Calculated properties

Task: estimate the result of a mean-field microkinetic model on RPBE//rev-vdW-DF2 (worse than guessing on published processes) for thermal atomic layer deposition of rhodium on Rh(211) with Rh(EtCp)(chd) as the precursor and O$_2$ as the co-reactant (doses: 10 Pa for 2 s then 100 Pa for 10 s, with 5 s purges, chd: 1,3-cyclohexadiene) (remark: this model missed its lab check; every site acts as a step edge in the model; the precursor already loosens a ligand as it lands; the model has no sink for the precursor's carbon, so any that stays limits growth; crowding rests on a rough rule; saturation is unsure, as dense layers rebuild the surface; self-limited growth; growth that counts as self-limited may still rise with the dose).
Answer: net GPC (Rh, 100 °C) 2.1 atoms/nm²